Calculated properties

Sn4SbP2 (space group R-3m) by r2SCAN+rVV10 -> calculated band gap with SOC 0.00 eV